First-principles data

crystal  symmetry  observed  theory  remark  net magnetic moment μ [μB/atom]
Zn4HfN4  Cmcm  -  DFT (r2SCAN)  -  0.00
TiPt₃Sb₅  C2/m  -  r²SCAN+rVV10  -  0.00
ScAlTiO₅  Cmc2₁  -  DFT (r2SCAN)  -  0.00
FeVO₃  P1̄  FeVO3 (phase not stated): saturation moment per atom = 0.03 μB (4.2 K, at 11 kG, weak net moment, vibrating coil magnetometer)  r²SCAN+U  -  0.00
La₂O₃ (lanthanum(III) oxide)  Pnma  -  DFT (r2SCAN)  -  0.00
TiMn₂GaC₂  P6₃/mmc  -  DFT-PBEsol  -  0.00
CsAlSn₄S₁₀  P1̄  -  r²SCAN+rVV10  -  0.00
MgFe₄P₂  Pnnm  -  DFT (r2SCAN)  -  0.00
W₂MnCoB₂  Pmn2₁  -  DFT (r2SCAN)  -  0.00
VTe₂ (vanadium ditelluride)  C2/m  -  r²SCAN+rVV10  the magnetic order is undecided  0.43
Mn₃Pd  Immm  -  DFT (r2SCAN)  -  0.00
CuNiO₃  R3c  -  DFT (r2SCAN)  -  0.20
TeO₂ (tellurium dioxide)  Pbcn  -  r²SCAN+D4  -  0.00
AgPF₆ (silver hexafluorophosphate)  Fm3̄m  -  DFT (r2SCAN)  -  0.00
RhPdZn₂  P4/mmm  -  DFT (r2SCAN)  -  0.00
In₂HfTi₂Mo₄S₁₄  P312  -  DFT-PBEsol  -  0.00